r2SCAN on r2SCAN+rVV10 geometries predicts that an N atom (bonded to 2 C and Si, and to Ga of the surface) of intact adsorbed SiH(NMe2)3 on OH-terminated amorphous InGaZnO4 (6.9 OH nm⁻²) (adsorbate coverage of 0.86 per nm²) (remark: one small patch, and a learned potential made the glass; the surface is metastable, as it has a lower form; at best metastable, as a reacted form is lower) has a Bader charge on N in the ground state of -1.44 e, a Q_Bader of N (final state, incl. core-hole charge) of -1.29 e and a gain in QTAIM electron population of the adsorbate due to the core hole (exaggerates the charge transfer) of 0.22.
r2SCAN predicts that GaN (wurtzite), Zn content 16.7% and Zr content 16.7% of cation sites ((0001) layer biaxially strained by -2%, one quasi-random Ga32Zn8Zr8N48 structure, one polar domain) (remark: not checked against measurements) has an elastic constant C11 of 309 GPa, an elastic constant C12 of 152 GPa, an elastic constant C13 of 120 GPa, an elastic constant C33 of 309 GPa and an elastic constant C44 of 69 GPa.
r2SCAN + transition-state theory gives an O vacancy in amorphous In-Ga-Zn oxide (In:Ga:Zn = 2:1:2) (161-atom sample no. 4) (remark: a learned potential made the glass; not checked against measurements; corrected for the glass's own relaxation) a trap-limited defect diffusivity at 100 °C as log10(D in cm²/s), EF at the CBM, trapping in charge state 0 of -20.3, a trap-limited defect diffusivity at 200 °C as log10(D in cm²/s), EF at the CBM, trapping in charge state 0 of -16.3, a trap-limited defect diffusivity at 300 °C as log10(D in cm²/s), EF at the CBM, trapping in charge state 0 of -13.7 and a trap-limited defect diffusivity at 400 °C as log10(D in cm²/s), EF at the CBM, trapping in charge state 0 of -11.9.
r2SCAN+rVV10 predicts that the reaction AsHC(CH3)3* → AsH* + H* + CH2C(CH3)2(g) (β-hydride elimination; the group's β H atom goes to a surface Si atom that is two bonds from its site) at the two atoms of one dimer (Si-AsHC(CH3)3 and Si-H) on otherwise clean Si(001)-2×1 (2.36 nm² cell) (remark: a bare dimer is flat rather than buckled in some state) has a ZPVE correction to the activation barrier of -0.21 eV and a change in zero-point energy on reaction to the separated products of -0.19 eV.
rev-vdW-DF2//r2SCAN+rVV10 predicts that the reaction O-H* + Ta(NtBu)(NEt2)3 → O-Ta(NtBu)(NEt2)2* + HNEt2 (first ligand exchange) on hydroxylated hexagonal La2O3(0001), with 10.0 OH per nm² (1.20 nm² cell) (remark: r2SCAN+rVV10 missed its lab check on barriers; crowded by its periodic images; includes a rearrangement after desorption) has an overall reaction barrier, maximum energy rise from any state to a subsequent state, including product desorption of 0.25 eV.
r2SCAN with HSE06 band edges gives gallium on the zinc site (GaZn) in ZnSe (under the most favourable growth conditions for the dopant, Δμ_Ga = 0 eV and Δμ_Zn = -0.32 eV relative to the elemental phases) (remark: not checked against measurements) an E_form at the VBM (q = +1) of -1.15 eV, an E_form at the VBM (q = -1) of 3.81 eV and an E_form (EF at midgap) of 0.06 eV.
r2SCAN+rVV10 gives aniline adsorbed on bare rutile TiO2(110) (coverage 0.87 per nm², intact) an E_def,surf of 0.27 eV, an adsorbate distortion energy of 0.05 eV, an adsorbate-slab interaction energy, excluding deformation energies of -2.09 eV and a nonlocal dispersion component of E_ads of -0.52 eV.
B2GP-PLYP-D3(BJ)//ωB97X-D3(BJ) predicts that the gas-phase dissociative electron attachment e⁻ + ZrF4(NHMe2) → ZrF3(NHMe2)⁻ + F (remark: not checked against measurements) has a minimum energy thermochemically required for the reaction at 0 K of 6.40 eV.
harmonic transition-state theory on rev-vdW-DF2 predicts that SiCl2I2(a) → SiCl2I(a) + I(a) on the Si-terminated (112) face of the tetragonal polymorph of WSi2 (remark: this method missed its lab check on barriers; an adsorbate has partly split) has a log10 of the forward rate constant in s⁻¹ at 200 °C of 11.1, a log10 of the forward rate constant in s⁻¹ at 300 °C of 11.2 and a log10 of the forward rate constant in s⁻¹ at 400 °C of 11.3.
ωB97M-V/SMD//B3LYP-D4 predicts that aqueous-phase Si–C scission by HF2⁻ in the Si(OH)2F-CH2SiH3 cluster model of SiC or SiCO (extra explicit waters: 3, etchant: 1 M, mechanism: associative, path: alternative to the lowest found) (remark: this method missed its lab check) has a ΔG‡ at 25 °C (maximum rise in G from the reactants or any prior minimum) of 139.1 kJ/mol.
r2SCAN ΔSCF on r2SCAN+rVV10 geometries gives a surface O atom (bonded to Si, and to Zr of the adsorbate; 0.3 Å below the adsorbate-free surface's top heavy atom) beside reacted Zr(NMe2)4 (turned into C8H26N4Zr (with H2 from the slab, on O)) on α-cristobalite SiO2(101) surface with 4.9 single silanol groups per nm² (adsorbate coverage of 0.61 per nm²) (remark: its lab check passed, but had no case like this; other products may be lower) an O 1s core-electron binding energy (CEBE) from the adsorbate-free substrate's vacuum level on a scale anchored to one measured line of 536.31 eV, an O 1s binding energy shift relative to the substrate peak of -1.66 eV, an O 1s CLS in the initial-state approximation, relative to the substrate peak of -0.82 eV and a final-state (screening) contribution to the O 1s binding energy shift from the substrate line of -0.84 eV.
r2SCAN+rVV10//rev-vdW-DF2 gives the reaction Al(CH2CHCH2)(N(CH3)2)2* → Al(CH2CHCH2)(N(CH3)2)* + N(CH3)2* on Al/Ir-terminated IrAl(110) (remark: this method puts whole depositions too far uphill) a ΔE of reaction with adsorbates at infinite separation of 0.12 eV.
r2SCAN+rVV10 gives the reaction [S]* + Hf(OiPr)4 → OiPr* + [S]Hf(OiPr)3 (Hf(OiPr)4 = tetraisopropoxohafnium) at a full inhibitor layer of butanethiol (bound by BuSH → C4H9* + S* + ½ H2; 2.7 per nm²), less one molecule per cell, on bare tungsten(110) (slab cell with a surface area of 1.48 nm²) (remark: not checked against measurements) an overall reaction energy, separated reactants to separated products of 3.87 eV.
rev-vdW-DF2 predicts that the reaction 3 IrCp(CO)2(g) + 5 SiH4(g) → Ir3Si5(s) + 3 CpH(g) + 6 CO(g) + 17/2 H2(g) (remark: this method missed its lab check, putting depositions too far uphill) has an electronic energy of reaction of -2.30 eV, a reaction Gibbs energy at 200 °C with all gaseous species at partial pressures of 1 bar of -8.17 eV, a reaction Gibbs energy at 300 °C with all gaseous species at partial pressures of 1 bar of -9.30 eV and a reaction Gibbs energy at 400 °C with all gaseous species at partial pressures of 1 bar of -10.44 eV.
HSE06 predicts that tungsten on the aluminum site (WAl) in AlN (most stable configuration of each charge state) (remark: not checked against measurements) has a lowest eigenvalue of the elastic dipole tensor in charge state +3, with the Fermi level at the VBM (positive for lattice expansion) of 1.2 eV, an intermediate principal value of the elastic dipole tensor (positive = expansive) for charge state +3, Fermi level at the VBM of 1.2 eV and a maximum eigenvalue of the elastic dipole tensor Pij for q = +3 and EF = E_VBM (positive = expansive) of 22.7 eV.
PBEsol ΔSCF on r2SCAN geometries predicts that P on Al's site in alpha-Al2O3 (R-3c) (charge -2, atom: P with 3 O at 1.93 to 1.94 Å and 1 Al at 2.51 Å, part of the defect) (remark: such values missed their lab check, which had only other elements) has a P 2p core-level shift with respect to P_Al in the +2 charge state of -7.07 eV.
ωB97M-V/SMD//B3LYP-D4 predicts that the aqueous-phase hydrolysis of the Si-N linkage by H3O⁺ in the Si(NH2)3-N(CH3)2 cluster representing SiCN (3 added explicit waters, c(etchant) = 1 mol/L, along the associative path) (remark: this method missed its lab check; the change with temperature is unreliable; probably overstates the barrier, as another protonated group would leave first; ωB97M-V's Si-N barriers are far below those from measured etch rates) has a ΔG‡ at 80 °C (maximum rise in G from the reactants or any prior minimum) of 38.1 kJ/mol, a base-10 logarithm of the per-bond Eyring rate in s⁻¹ at 80 °C and an etchant concentration of 1 mol L⁻¹ of 7.2, a ΔG‡ at 160 °C (maximum rise in G from the reactants or any prior minimum) of 43.4 kJ/mol and a base-10 logarithm of the per-bond Eyring rate in s⁻¹ at 160 °C and an etchant concentration of 1 mol L⁻¹ of 7.7.
harmonic transition-state theory on optB88-vdW//rev-vdW-DF2 gives the elementary step SiH2OH* + * → SiH2* + OH* on Ru(0001) (remark: the same calculation in rev-vdW-DF2 missed its lab check on barriers; a bond is so stretched that an adsorbate may be little more than its pieces; the barrier may be far too high, as the path may not begin at the reactant's lowest pose) a log10 of the forward rate constant in s⁻¹ at 200 °C of 0.5, a log10 of the forward rate constant in s⁻¹ at 300 °C of 2.5 and a log10 of the forward rate constant in s⁻¹ at 400 °C of 3.9.
r2SCAN+rVV10 predicts that layered hexagonal GaN alloyed with Gd (8.33% of the cation sublattice), flat layers imposed (lattice-matched in plane to wurtzite (0001), biaxially strained by +2%, one SQS supercell (Ga44Gd4N48)) has an effective coordination number of Ga of 3.2, an average bond length of Ga of 1.898 Å, an effective coordination number of Gd of 4.3, an average bond length of Gd of 2.226 Å, an effective coordination number of N of 3.1 and an average bond length of N of 1.903 Å.
ωB97M-V/SMD//B3LYP-D4 predicts that the aqueous oxidation of the Ge-H bond of GeH(GeH3)2-H (a cluster model of germanium) by H2O2 with F⁻ (extra explicit H2O: 3, etchant: 1 M and preassociated, oxidation: single-step) (remark: this method missed its lab check; B3LYP-D4 and ωB97M-V disagree, so the saddle may be misplaced; probably too high, as this functional overestimates saddles with a long O-O bond; ωB97M-V's barriers for Ge and SiGe are far above those from measured etch rates) has a gas-phase electronic energy component of the Gibbs free energy of activation at 25 °C of 126.3 kJ/mol, a ΔΔG‡_solv (continuum model, 25 °C) of -1.9 kJ/mol, a ZPE contribution to ΔG‡ at 25 °C of -9.4 kJ/mol, a thermal enthalpy term ΔH‡_therm of the Gibbs energy of activation at 25 °C of 4.5 kJ/mol and an entropic contribution (−TΔS‡) to the Gibbs free energy of activation at 25 °C of 41.6 kJ/mol.
transition-state theory with Eckart tunneling on r2SCAN-D4//ωB97X-D3(BJ) gives the gas-phase reaction WCl6 + N2H4 → W(NH2NH)Cl5 + HCl (remark: the same calculation in ωB97M-V missed its lab check on rates) a common logarithm of the high-pressure limiting rate coefficient in cm³ molecule⁻¹ s⁻¹ at 100 °C of -19.1, a common logarithm of the high-pressure limiting rate coefficient in cm³ molecule⁻¹ s⁻¹ at 200 °C of -18.0, a common logarithm of the high-pressure limiting rate coefficient in cm³ molecule⁻¹ s⁻¹ at 300 °C of -17.2 and a common logarithm of the high-pressure limiting rate coefficient in cm³ molecule⁻¹ s⁻¹ at 400 °C of -16.6.
r2SCAN gives an O atom (bonded to 1 Ga and 2 Zn at 1.83 to 1.99 Å) in amorphous In-Ga-Zn oxide (In:Ga:Zn = 1:1:2) (defect-free, quenched sample 5) (remark: such values missed their lab check; a learned potential made the glass) a ¹⁷O quadrupole coupling constant (C_Q) of 5.33 MHz and an electric-field-gradient (EFG) asymmetry η of 0.58.
ωB97M(2)//PBE0-D3(BJ) gives the gas-phase reaction Si(NEtMe)4 → SiH(NEtMe)3 + MeN=CHMe (remark: not checked against measurements) a one-step enthalpic barrier at 298 K of 318.9 kJ/mol.
HSE06 ΔSCF on r2SCAN geometries gives an In atom (with a share of the trapped electrons; neighbours O at 2.08, 2.11, 2.29 and 2.32 Å; nearest metal In at 2.84 Å; 2.73 Å from the defect) at interstitial H (charge -1; as a hydroxyl; nearest metals In at 2.6 Å, In at 2.6 Å, In at 2.7 Å, Ga at 2.8 Å and Ga at 2.9 Å) in amorphous In-Ga oxide (In:Ga = 3:1) (remark: not checked against measurements; a learned potential made the glass; it may ionize in a larger cell; metals trap two of the electrons, and in HSE06 such forms are almost never as stable as charge +1; without the cell's charged background, about 0.2 eV higher per unit of positive charge) a XPS chemical shift ΔEb of the In 3d level relative to its mean in the defect-free film of -0.10 eV.